First-principles data

[r2SCAN+rVV10] In2ZrF6 (C2/m, monoclinic) (remark: has imaginary modes; without LO-TO splitting): top optical phonon = 581 cm-1
[r2SCAN+rVV10] Ba2CdBr6 (P2_1/c, monoclinic), temp. 300 K: cubic forces at classical thermal displacements percent of harmonic = 26, four phonon percent of heat carrying phonons scattering = 11, tunnelling percent of conductivity = 28
[HSE06 + SOC] Ba5Bi2O2 (C2/m), electrons: Seebeck coefficient at 600 K (doping 1e+18 per cm³) = -616 μV/K, Seebeck coefficient at 600 K (doping 1e+19 per cm³) = -419 μV/K, Seebeck coefficient at 600 K (doping 1e+20 per cm³) = -231 μV/K, Seebeck coefficient at 600 K (doping 1e+21 per cm³) = -90 μV/K
[r2SCAN+rVV10 and r2SCAN] Hg(IO3)2 (P21) (remark: signs depend on the cell's orientation): piezoelectric stress coefficient (e14) = -0.04 C/m², piezoelectric stress coefficient (e16) = 0.05 C/m², piezoelectric stress coefficient (e21) = 0.64 C/m², piezoelectric stress coefficient (e22) = 0.59 C/m², piezoelectric stress coefficient (e23) = 0.35 C/m², piezoelectric stress coefficient (e25) = -0.15 C/m²
[r2SCAN + SOC] stannite CuZn2InS4, electrons: Seebeck coefficient at 900 K (doping 1e+18 per cm³) = -417 μV/K, Seebeck coefficient at 900 K (doping 1e+19 per cm³) = -227 μV/K, Seebeck coefficient at 900 K (doping 1e+20 per cm³) = -85 μV/K
[r2SCAN] beta-Ga2Se3 (Cc): largest shear thickness coupling k2 = 0.6 %, largest clamped film e31f = 0.14 C/m², largest harvesting figure = 0.2 GPa
[r2SCAN+rVV10] NiAs-type LaI: mean on site force constant (La) = 80 N/m, mean on site force constant (I) = 75 N/m
[r2SCAN] Li3GdSb2 (P-3m1), at 300 K: frequency below which heat is carried in 100 nm grains (50%) = 56 cm-1, frequency below which heat is carried in 100 nm grains (90%) = 98 cm-1
[HSE06 + SOC] ordered RuSe0.5S1.5 (P2_1, monoclinic), electrons: Seebeck coefficient at 600 K (doping 1e+18 per cm³) = -458 μV/K, Seebeck coefficient at 600 K (doping 1e+19 per cm³) = -264 μV/K, Seebeck coefficient at 600 K (doping 1e+20 per cm³) = -100 μV/K
[r2SCAN+U and HSE06] FePO4·H2O (C2/c, monoclinic): static permittivity = 9.7
[HSE06] Ba2MgSe3 (Pnma, orthorhombic): electronic permittivity = 4.95, refractive index = 2.22, birefringence = 0.009, reflectance below the gap = 0.144, electronic polarisability = 24.9 Å³ per formula unit
[r2SCAN+rVV10] sulvanite Cu3NbTe4 (P-43m), at 600 K: median free path (heat carriers) = 41 nm, median speed (heat carriers) = 1.7 km/s, median lifetime (heat carriers) = 24 ps
[r2SCAN] CuZnSnO4 (Imma, orthorhombic): net moment = 0.00 μB/atom
[HSE06 + SOC] Sr6Y2Ga4O15 (C2, monoclinic), electrons: Seebeck coefficient at 600 K (doping 1e+18 per cm³) = -469 μV/K, Seebeck coefficient at 600 K (doping 1e+19 per cm³) = -274 μV/K, Seebeck coefficient at 600 K (doping 1e+20 per cm³) = -107 μV/K
[r2SCAN] ScNbPd2Sn2 (Pmn2_1, orthorhombic), temp. 300 K: frequency below which heat is carried in 100 nm grains (50%) = 69 cm-1, frequency below which heat is carried in 100 nm grains (90%) = 120 cm-1
[r2SCAN] SrAu5 (P6/mmm): vibrational free energy (50 K) = 14 meV/atom, vibrational free energy (100 K) = 4 meV/atom, vibrational free energy (200 K) = -31 meV/atom, vibrational free energy (298 K) = -77 meV/atom, vibrational free energy (600 K) = -265 meV/atom, vibrational free energy (1000 K) = -574 meV/atom
[r2SCAN+rVV10] WMo3Te2S6 (P-6m2), at 600 K: frequency below which heat is carried (50%) = 102 cm-1, frequency below which heat is carried (90%) = 153 cm-1
[r2SCAN] Li5NCl2 (R-3m), at 300 K: lattice thermal conductivity within one 100 nm grain (a) = 2.5 W/(m K), lattice thermal conductivity within one 100 nm grain (b) = 2.5 W/(m K), lattice thermal conductivity within one 100 nm grain (c) = 1.4 W/(m K)
[r2SCAN+U] γ-MnO(OH): vibrational free energy (50 K) = 129 meV/atom, vibrational free energy (100 K) = 129 meV/atom, vibrational free energy (200 K) = 124 meV/atom, vibrational free energy (298 K) = 113 meV/atom, vibrational free energy (600 K) = 52 meV/atom, vibrational free energy (1000 K) = -76 meV/atom
[r2SCAN] SrPtO3 (Cmcm, orthorhombic), temp. 300 K: frequency below which heat is carried in 100 nm grains (50%) = 126 cm-1, frequency below which heat is carried in 100 nm grains (90%) = 358 cm-1
[r2SCAN+U] CaFe2Si4O12 (C2, monoclinic) (remark: without LO-TO splitting): top optical phonon = 1054 cm-1
[r2SCAN] beta-Ca3N2, temp. 300 K: frequency below which heat is carried in 100 nm grains (50%) = 106 cm-1, frequency below which heat is carried in 100 nm grains (90%) = 259 cm-1
[r2SCAN+rVV10] AgCuPSe4 (I-4): mean on site force constant (Ag) = 61 N/m, mean on site force constant (Cu) = 87 N/m, mean on site force constant (P) = 236 N/m, mean on site force constant (Se) = 124 N/m
[r2SCAN+U] GaZrMoO6 (P4_2nm, tetragonal), temp. 300 K: lattice thermal conductivity within one 100 nm grain (a) = 4.2 W/(m K), lattice thermal conductivity within one 100 nm grain (b) = 4.2 W/(m K), lattice thermal conductivity within one 100 nm grain (c) = 3.7 W/(m K)
[r2SCAN] Ba3Ga2ZrO8 (P-3m1, trigonal) (remark: has imaginary modes; without LO-TO splitting): top optical phonon = 804 cm-1
[HSE06 + SOC] P2TeSe6 (R3, rhombohedral), holes: Seebeck coefficient at 900 K (doping 1e+18 per cm³) = 745 μV/K, Seebeck coefficient at 900 K (doping 1e+19 per cm³) = 548 μV/K, Seebeck coefficient at 900 K (doping 1e+20 per cm³) = 350 μV/K, Seebeck coefficient at 900 K (doping 1e+21 per cm³) = 154 μV/K
[r2SCAN+U] CoMn4O8 (C2/m, monoclinic), temp. 600 K: median free path (heat carriers) = 11 nm, median speed (heat carriers) = 3.8 km/s, median lifetime (heat carriers) = 2.4 ps
[r2SCAN] SnGe3 (P-4m2): thermal expansion at 300 K (a) = 7.1 ppm/K, thermal expansion at 300 K (b) = 7.1 ppm/K, thermal expansion at 300 K (c) = 6.3 ppm/K
[HSE06 + SOC] RuAsP (Pmn2_1, orthorhombic): undoped conductivity over relaxation time (a, 600 K) = 0.00085 ×10¹⁸ per Ω m s, undoped conductivity over relaxation time (a, 900 K) = 0.039 ×10¹⁸ per Ω m s, undoped conductivity over relaxation time (b, 600 K) = 0.00078 ×10¹⁸ per Ω m s, undoped conductivity over relaxation time (b, 900 K) = 0.037 ×10¹⁸ per Ω m s, undoped conductivity over relaxation time (c, 600 K) = 0.00096 ×10¹⁸ per Ω m s, undoped conductivity over relaxation time (c, 900 K) = 0.042 ×10¹⁸ per Ω m s
[r2SCAN+rVV10] ordered Ga0.5Al0.5Cl2 (Pnna, orthorhombic): vibrational free energy (50 K) = 31 meV/atom, vibrational free energy (100 K) = 25 meV/atom, vibrational free energy (200 K) = -1 meV/atom, vibrational free energy (298 K) = -36 meV/atom, vibrational free energy (600 K) = -187 meV/atom, vibrational free energy (1000 K) = -447 meV/atom
[r2SCAN] ordered Cd0.5Zn0.5SiAs2 (I-4, tetragonal), temp. 600 K: frequency below which heat is carried (50%) = 37 cm-1, frequency below which heat is carried (90%) = 109 cm-1
[PBEsol+U] Cu2MgMn3O8 (P4_332, cubic): static permittivity = 13.6